DFT results

With DD-PBE0 on HSE06 geometries, we obtain for arsenic on the oxygen site in bixbyite In2O3 (charge +2, spin 1/2, about C1 symmetry, nucleus: In with 5 O at 2.09 to 2.24 Å and 1 As at 2.76 Å, 2.76 Å from the atom with the most spin) (remark: this charge is never the stable one; the isotropic part lacks core polarization) an isotropic hyperfine coupling constant a_iso for ¹¹⁵In of -9.26 MHz and an axial hyperfine parameter b for indium-115 (with A∥ = a + 2b) of 19.4 MHz. With HSE06 hybrid DFT, we obtain for Se on P's site next to a vacancy of P in zinc-blende InP (F-43m) (charge +1, spin 1/2, about C1 symmetry, nucleus: In with 3 P at 2.56 to 2.62 Å and 1 In at 3.29 Å, 4.1 Å from the atom with the most spin) (remark: this charge is never the stable one; the isotropic part lacks core polarization) an isotropic hyperfine coupling constant a_iso for ¹¹⁵In of 1483 MHz and an axial hyperfine parameter b for indium-115 (with A∥ = a + 2b) of 55.1 MHz.